DFT (r2SCAN) predicts that trigonal In<sub>2</sub>Hf<sub>4</sub>BN (P-3m1, no. 164) has a volume of 17.8 Å³ per atom.
hybrid DFT (HSE06) gives a neutral Mg-on-Ge antisite in MgAg2GeTe4 (I-42m) (32-atom cell) (remark: doubtful) a calculated widest gap near the Fermi level of 0.465 eV.